Calculated properties

Calculations on Ir in an interstitial position in corundum (aluminum oxide) (charge -2, spin 1/2, about C1 symmetry, nucleus: Al with 4 O at 1.76 to 1.90 Å and 1 Ir at 2.25 Å, 2.25 Å from the atom with the most spin) with DD-PBE0 on HSE06 geometries (remark: a lower, rearranged state exists; the isotropic part lacks core polarization) yield an isotropic ²⁷Al hyperfine coupling a of -7.78 MHz and an axial ²⁷Al hyperfine coupling b (A∥ = a + 2b) of 1.20 MHz.
With rev-vdW-DF2, we obtain for the reaction HI* → H* + I* on Rh(111) precovered with 1.9 acac per nm² (1.57 nm² cell, acac: acetylacetonate) (remark: the saddle is mainly another motion than the bond's breaking) a I-H distance in the transition state (breaking bond) of 1.67 Å, a magnitude of the transition state's imaginary frequency (rigid slab) of 255 cm-1, a net Bader charge on the adsorbate in the transition state of 0.15 e and a zero-point correction to the forward barrier of -0.02 eV.
With r2SCAN, we obtain for a Zn atom (bonded to 4 O; 3.59 Å from the defect) at interstitial H (charge -1; as H on metal; nearest metals Ga at 1.6 Å, In at 1.9 Å, Zn at 2.7 Å, Zn at 3.0 Å and Ga at 3.2 Å) in amorphous In-Ga-Zn oxide (In:Ga:Zn = 2:1:3) (remark: such values missed their lab check; a learned potential made the glass; usually not the lowest form at this charge) a quadrupole coupling C_Q of ⁶⁷Zn of 16.6 MHz and a field-gradient asymmetry η of 0.82.
With LDA, we obtain for perovskite SrTiO3 with 1 Ca for Sr and 1 Hf for Ti in 8 formula units (one quasi-random cell, stress-free) (remark: not checked against measurements; the perovskite cell's tilts and polarity may come from its cation order) an energy relative to 0.875 perovskite SrTiO3 + 0.125 perovskite CaHfO3 of 73.2 meV per formula unit.
With rev-vdW-DF2, we obtain for atomic F adsorbed on Ru/Si-terminated CsCl-type RuSi(110) precovered with 14.4 F per nm² (supercell area of 0.97 nm²) (remark: the surface itself rearranges; the layer rearranges into a lower form than its reference; an adsorbed state may be short-lived; the layer has a lower arrangement that the search missed; the search may have missed a lower arrangement of the layer; may include a further rebuilding of the surface; the layer is metastable) a shortest bond from adsorbate F to surface Si of 1.64 Å and a shortest bond from adsorbate F to surface Ru of 2.33 Å.
With ωB97M-V/SMD//B3LYP-D4, we obtain for the aqueous cleavage of the Si-N bond of SiCl(OH)2-NHSiH3 (a cluster model of nitride with leftover Cl) by H3PO4 with H3O⁺ (extra explicit H2O: 3, etchant: 1 mol/L, preassociated, mechanism: associative) (remark: this method missed its lab check; ωB97M-V's Si-N barriers are far below those from measured etch rates) a gas-phase electronic part of the Gibbs energy barrier at 25 °C of -59.7 kJ/mol, a continuum solvation part of the Gibbs energy barrier at 25 °C of 9.0 kJ/mol, a zero-point part of the Gibbs energy barrier at 25 °C of 21.1 kJ/mol, a thermal enthalpy part of the Gibbs energy barrier at 25 °C of -3.7 kJ/mol and an entropic (-TΔS) part of the Gibbs energy barrier at 25 °C of 66.2 kJ/mol.
Calculations on interstitial O near the interfaces of the Hf0.5Zr0.5O2/SiO2/Si(001) structure (0.9 Å into the amorphous SiO2 film, measured from interface 1 (top (001) surface of Si in contact with SiO2), bonds to Si: 2 at charge +1, 2 at charge -2) with HSE06 (remark: one site in one model; its rebonding leaves an atom further out short of a bond; the defect moves or rebonds away from this site; not converged with the cell's size; this method missed its lab check) yield an effective correlation energy U (charge 0) of 0.69 eV.
With r2SCAN, we obtain for ZnTe (F-43m) at a substitutional Al doping level of 2.8×10²⁰ cm⁻³ (Zn-site dopant fraction x = 1.56%) (periodically repeated neutral impurity, at the pure host's r2SCAN+rVV10 lattice constants, SOC not included) (remark: the same calculation in HSE06 missed its lab check; the sampled k-points may miss some valleys) a rise of the absorption edge (undoped host with as many electrons in jellium) of 0.530 eV, an optical effective mass (undoped host with as many electrons in jellium) of 0.231 m_e and a unscreened plasma energy (undoped host with as many electrons in jellium) of 1.29 eV.